DFT results

With r²SCAN with HSE06 band edges, we obtain for Bi$_2$ZnZrO$_6$ (R3, #146) a p-type doping limit above the VBM of 1.85 eV and an n-type Fermi-level limit below the conduction band edge of 1.86 eV.